Calculated properties

LaMnSbO in P4/nmm, 121Sb Mössbauer spectroscopy | DFT (r2SCAN) | chemical isomer shift of antimony with respect to InSb 1.31 mm/s | e²qQ for Sb 1.35 mm/s | antimony electric field gradient (Vzz) -3.08 ×10²¹ V/m² | EFG asymmetry parameter η at the Sb site 0.00
Mg14AlSb in Amm2, 121Sb Mössbauer spectroscopy | DFT (r2SCAN) | chemical isomer shift of antimony with respect to InSb -1.14 mm/s | e²qQ for Sb 2.08 mm/s | antimony electric field gradient (Vzz) -4.75 ×10²¹ V/m² | EFG asymmetry parameter η at the Sb site 0.54
RbMnSbTe3 in P21/m, 121Sb Mössbauer spectroscopy | r2SCAN+rVV10 | chemical isomer shift of antimony with respect to InSb -6.88 mm/s | e²qQ for Sb 2.57 mm/s | antimony electric field gradient (Vzz) -5.87 ×10²¹ V/m² | EFG asymmetry parameter η at the Sb site 0.05
ZnTlSb in Pnma, 121Sb Mössbauer spectrum | r2SCAN+rVV10 | chemical isomer shift of antimony with respect to InSb -0.13 mm/s | e²qQ for Sb 0.45 mm/s | antimony electric field gradient (Vzz) -1.03 ×10²¹ V/m² | EFG asymmetry parameter η at the Sb site 0.37
EuSbO4 in P21/c, 121Sb Mössbauer spectroscopy | DFT (r2SCAN) | chemical isomer shift of antimony with respect to InSb 8.13 mm/s | e²qQ for Sb -2.50 mm/s | antimony electric field gradient (Vzz) 5.69 ×10²¹ V/m² | EFG asymmetry parameter η at the Sb site 0.17
Ni7GaSb2 in I4/mmm, 121Sb Mössbauer spectroscopy | DFT (r2SCAN) | chemical isomer shift of antimony with respect to InSb 2.06 mm/s | e²qQ for Sb 4.73 mm/s | antimony electric field gradient (Vzz) -10.8 ×10²¹ V/m² | EFG asymmetry parameter η at the Sb site 0.00
RbYCu2Sb2 in P-3m1, 121Sb Mössbauer spectrum | r2SCAN+rVV10 | chemical isomer shift of antimony with respect to InSb 1.75 mm/s | e²qQ for Sb 3.72 mm/s | antimony electric field gradient (Vzz) -8.47 ×10²¹ V/m² | EFG asymmetry parameter η at the Sb site 0.00
Ti6FeSb2 in P-62m, 121Sb Mössbauer spectroscopy | DFT (r2SCAN) | chemical isomer shift of antimony with respect to InSb 2.05 mm/s | e²qQ for Sb -2.78 mm/s | antimony electric field gradient (Vzz) 6.34 ×10²¹ V/m² | EFG asymmetry parameter η at the Sb site 0.00
V6GeSb in Pm-3, 121Sb Mössbauer spectroscopy | DFT (r2SCAN) | chemical isomer shift of antimony with respect to InSb 3.48 mm/s | e²qQ for Sb 0.00 mm/s
Ti2SbP in P63/mmc, 121Sb Mössbauer spectrum | DFT (r2SCAN) | chemical isomer shift of antimony with respect to InSb 0.92 mm/s | e²qQ for Sb 4.03 mm/s | antimony electric field gradient (Vzz) -9.18 ×10²¹ V/m² | EFG asymmetry parameter η at the Sb site 0.00
Sc3Zr2Sb3 in P63/mcm, 121Sb Mössbauer spectrum | DFT (r2SCAN) | chemical isomer shift of antimony with respect to InSb 1.89 mm/s | e²qQ for Sb -2.89 mm/s | antimony electric field gradient (Vzz) 6.59 ×10²¹ V/m² | EFG asymmetry parameter η at the Sb site 0.66
Sr10Bi3Sb3 in P-62m, 121Sb Mössbauer spectroscopy | r2SCAN+rVV10 | chemical isomer shift of antimony with respect to InSb 1.28 mm/s | e²qQ for Sb -2.07 mm/s | antimony electric field gradient (Vzz) 4.72 ×10²¹ V/m² | EFG asymmetry parameter η at the Sb site 0.92
BaSbS2F in P4/nmm, 121Sb Mössbauer spectroscopy | DFT (r2SCAN) | chemical isomer shift of antimony with respect to InSb -6.26 mm/s | e²qQ for Sb 12.45 mm/s | antimony electric field gradient (Vzz) -28.4 ×10²¹ V/m² | EFG asymmetry parameter η at the Sb site 0.00
K6SbO5Br in F-43m, 121Sb Mössbauer spectroscopy | r2SCAN+rVV10 | chemical isomer shift of antimony with respect to InSb 6.31 mm/s | e²qQ for Sb 0.00 mm/s
La2Ni4SbP3 in P-4m2, 121Sb Mössbauer spectroscopy | DFT (r2SCAN) | chemical isomer shift of antimony with respect to InSb 0.32 mm/s | e²qQ for Sb 11.37 mm/s | antimony electric field gradient (Vzz) -25.9 ×10²¹ V/m² | EFG asymmetry parameter η at the Sb site 0.00
Hf3Zr3ZnSb2 in P-62m, 121Sb Mössbauer spectrum | DFT (r2SCAN) | chemical isomer shift of antimony with respect to InSb 2.28 mm/s | e²qQ for Sb -0.97 mm/s | antimony electric field gradient (Vzz) 2.21 ×10²¹ V/m² | EFG asymmetry parameter η at the Sb site 0.00